DFT results

* aluminum nitride [P6_3mc, no. 186], wurtzite, (11-22)[11-2-3] shear, all other stress components relaxed: PBEsol (remark: the same calculation in r2SCAN missed its lab check) τ_ideal (true shear stress, first peak) 11.7 GPa